rock-salt CdO; HSE06+D3; calculated least direct gap: 2.47 eV; density: 8.43 g/cm³; energy above competing phases: -321 meV/atom; vs lab value: smallest direct gap = 2.3 eV (rocksalt, optical band gap), density = 8.15 g/cm³ (293 K, crystalline)
orthorhombic ordered BiI1.5Cl1.5 [#43]; r²SCAN+rVV10; formation energy: -0.84 eV per atom
MnHfTe3 [R-3]; r²SCAN+rVV10; volume: 28.7 Å³ per atom
orthorhombic ThTaN3 [#62]; r²SCAN; density: 11.54 g/cm³; energy above competing phases: -174 meV/atom; cohesive energy: 7.36 eV/atom